crystal & system & method & remark & local s spin magnetization inside the PAW sphere [electrons] & p-electron spin moment of the atom within its PAW sphere [electrons] & d-projected spin population within the atomic PAW sphere [electrons] \\
\hline
amorphous InGaZnO4 cooled from the melt at 3 K/ps & In atom (neighbours O at 2.05, 2.08, 2.08, 2.27 and 2.48 Å; nearest metal In at 3.17 Å; 4.04 Å from the defect) at an O vacancy (charge +1; the missing O was bonded to 2 In and 1 Zn; nearest metals In at 2.0 Å, In at 2.1 Å, Zn at 2.1 Å, Ga at 2.9 Å and Zn at 3.4 Å) & LAK on r2SCAN geometries & a learned potential made the glass; this form is never the stable one in HSE06 & 0.004 & 0.003 & 0.001 \\